DFT results

At the r²SCAN+rVV10 level, La2CrN4 (P2_1/m) shows a ρ_calc of 6.03 g/cm³, a signed distance to the hull of all other phases (positive above) of 73 meV/atom and an E_coh of 5.83 eV per atom.
At the DFT (r2SCAN) level, Nb2Ir2GaSb (I-42d) shows a ρ_calc of 11.12 g/cm³, a signed distance to the hull of all other phases (positive above) of -67 meV/atom and an E_coh of 6.10 eV per atom.
At the hybrid DFT (HSE06) level, C3N3Cl3 (C2/c) shows a calculated energy band gap of 5.27 eV.
At the hybrid DFT (HSE06) level, MgAl2O4 (R3m) shows a calculated energy band gap of 6.53 eV.
According to DFT (r2SCAN), CaYbO2 (R-3m) has a ρ_calc of 7.41 g/cm³, a signed distance to the hull of all other phases (positive above) of 11 meV/atom and an E_coh of 5.63 eV per atom.
According to DFT (PBE), Nb6InSn (Pm-3) has a shear modulus μ of 14 GPa and a tensile modulus of 40 GPa.
At the HSEsol level, Tl2AuInS4 (I4/mcm) shows a magnetization M of 0.00 μ_B/atom.
According to hybrid DFT (HSE06), KScW2O8 (C2/c) has a calculated energy band gap of 4.65 eV.
At the DFT (r2SCAN) level, Ba2(CO3)(TeO3) (Pm) shows a ρ_calc of 4.97 g/cm³ and an E_coh of 5.35 eV per atom.
According to DFT (r2SCAN), RbCdIn2P3 (P3m1) has a ρ_calc of 4.50 g/cm³, a signed distance to the hull of all other phases (positive above) of 36 meV/atom and an E_coh of 2.78 eV per atom.
At the rev-vdW-DF2 level, TlBiSeI2 (P2_1/m) shows a ρ_calc of 6.60 g/cm³.
At the DFT (r2SCAN) level, Lu3Re7B2 (R-3m) shows a volume of 15.8 Å³ per atom.